First-principles data

YCd2Sn [P4/mmm] by r2SCAN → ρph(300 K) along the best-conducting direction (r2SCAN) 11.02 μΩ-cm, r2SCAN electrical resistivity anisotropy ratio (max/min) 1.27, electrical resistivity due to phonon scattering at 77 K, calculated with Ziman's formula and the r2SCAN functional 2.36 μΩ-cm, phonon-limited (1/ρ)(dρ/dT) at T = 300 K from r2SCAN 0.347 % per K, electron momentum relaxation time at 300 K (Drude model) 13.5 fs, ħω_p (r²SCAN) 5.53 eV
ScZrTcPt [F-43m] by r2SCAN → ρph(300 K) along the best-conducting direction (r2SCAN) 10.98 μΩ-cm, r2SCAN electrical resistivity anisotropy ratio (max/min) 1, electrical resistivity due to phonon scattering at 77 K, calculated with Ziman's formula and the r2SCAN functional 1.66 μΩ-cm, phonon-limited (1/ρ)(dρ/dT) at T = 300 K from r2SCAN 0.365 % per K, Drude relaxation time at 300 K (r2SCAN) 38.8 fs, ħω_p (r²SCAN) 3.39 eV
NaAu (sodium auride) [P6_3/mmc] by r2SCAN → ρph(300 K) along the best-conducting direction (r2SCAN) 8.28 μΩ-cm, r2SCAN electrical resistivity anisotropy ratio (max/min) 2.27, electrical resistivity due to phonon scattering at 77 K, calculated with Ziman's formula and the r2SCAN functional 2.29 μΩ-cm, phonon-limited (1/ρ)(dρ/dT) at T = 300 K from r2SCAN 0.341 % per K, Drude relaxation time at 300 K (r2SCAN) 14.2 fs, ħω_p (r²SCAN) 5.82 eV
ThB6 [Pm-3m] by r2SCAN → ρph(300 K) along the best-conducting direction (r2SCAN) 6.66 μΩ-cm, r2SCAN electrical resistivity anisotropy ratio (max/min) 1, electrical resistivity due to phonon scattering at 77 K, calculated with Ziman's formula and the r2SCAN functional 0.91 μΩ-cm, phonon-limited (1/ρ)(dρ/dT) at T = 300 K from r2SCAN 0.48 % per K, Drude relaxation time at 300 K (r2SCAN) 16.9 fs, ħω_p (r²SCAN) 6.59 eV
KCa2Cu2 [P-6m2] by r2SCAN → ρph(300 K) along the best-conducting direction (r2SCAN) 6.52 μΩ-cm, r2SCAN electrical resistivity anisotropy ratio (max/min) 1.45, electrical resistivity due to phonon scattering at 77 K, calculated with Ziman's formula and the r2SCAN functional 1.36 μΩ-cm, phonon-limited (1/ρ)(dρ/dT) at T = 300 K from r2SCAN 0.35 % per K, Drude relaxation time at 300 K (r2SCAN) 34.2 fs, ħω_p (r²SCAN) 4.44 eV
SrIr2GeSi [I4mm] by r2SCAN → ρph(300 K) along the best-conducting direction (r2SCAN) 11.62 μΩ-cm, r2SCAN electrical resistivity anisotropy ratio (max/min) 1.85, resistivity due to phonon scattering at 77 K, calculated with Ziman's formula 2.75 μΩ-cm, phonon-limited (1/ρ)(dρ/dT) at T = 300 K from r2SCAN 0.37 % per K, Drude relaxation time at 300 K (r2SCAN) 17.6 fs, ħω_p (r²SCAN) 4.07 eV
ScTiAl6 [P4/mmm] by r2SCAN → ρph(300 K) along the best-conducting direction (r2SCAN) 9.17 μΩ-cm, r2SCAN electrical resistivity anisotropy ratio (max/min) 1.32, electrical resistivity due to phonon scattering at 77 K, calculated with Ziman's formula and the r2SCAN functional 0.83 μΩ-cm, phonon-limited (1/ρ)(dρ/dT) at T = 300 K from r2SCAN 0.411 % per K, Drude relaxation time at 300 K (r2SCAN) 18.7 fs, ħω_p (r²SCAN) 4.89 eV
LaMg2Ga2 [I4/mmm] by r2SCAN → ρph(300 K) along the best-conducting direction (r2SCAN) 20.13 μΩ-cm, r2SCAN electrical resistivity anisotropy ratio (max/min) 1.59, electrical resistivity due to phonon scattering at 77 K, calculated with Ziman's formula and the r2SCAN functional 4.03 μΩ-cm, phonon-limited (1/ρ)(dρ/dT) at T = 300 K from r2SCAN 0.357 % per K, Drude relaxation time at 300 K (r2SCAN) 15.3 fs, ħω_p (r²SCAN) 3.73 eV
Ba3Ge2C6H3 [P3m1] by r2SCAN → ρph(300 K) along the best-conducting direction (r2SCAN) 11.61 μΩ-cm, r2SCAN electrical resistivity anisotropy ratio (max/min) 196.06, electrical resistivity due to phonon scattering at 77 K, calculated with Ziman's formula and the r2SCAN functional 2.26 μΩ-cm, temperature coefficient of resistivity (TCR) due to electron-phonon scattering at 300 K 0.639 % per K, Drude relaxation time at 300 K (r2SCAN) 38.0 fs, ħω_p (r²SCAN) 2.72 eV
ThTe [Pm-3m] by r2SCAN → ρph(300 K) along the best-conducting direction (r2SCAN) 8.54 μΩ-cm, r2SCAN electrical resistivity anisotropy ratio (max/min) 1, electrical resistivity due to phonon scattering at 77 K, calculated with Ziman's formula and the r2SCAN functional 1.68 μΩ-cm, phonon-limited (1/ρ)(dρ/dT) at T = 300 K from r2SCAN 0.35 % per K, electron momentum relaxation time at 300 K (Drude model) 30.9 fs, ħω_p (r²SCAN) 4.31 eV
TaMoTc2 [Fm-3m] by r2SCAN → ρph(300 K) along the best-conducting direction (r2SCAN) 26.65 μΩ-cm, r2SCAN electrical resistivity anisotropy ratio (max/min) 1, electrical resistivity due to phonon scattering at 77 K, calculated with Ziman's formula and the r2SCAN functional 3.68 μΩ-cm, phonon-limited (1/ρ)(dρ/dT) at T = 300 K from r2SCAN 0.37 % per K, Drude relaxation time at 300 K (r2SCAN) 5.9 fs, ħω_p (r²SCAN) 5.60 eV
TiAl2 [I4_1/amd] by r2SCAN → ρph(300 K) along the best-conducting direction (r2SCAN) 14.23 μΩ-cm, r2SCAN electrical resistivity anisotropy ratio (max/min) 1.86, electrical resistivity due to phonon scattering at 77 K, calculated with Ziman's formula and the r2SCAN functional 1.33 μΩ-cm, phonon-limited (1/ρ)(dρ/dT) at T = 300 K from r2SCAN 0.408 % per K, Drude relaxation time at 300 K (r2SCAN) 25.4 fs, ħω_p (r²SCAN) 3.39 eV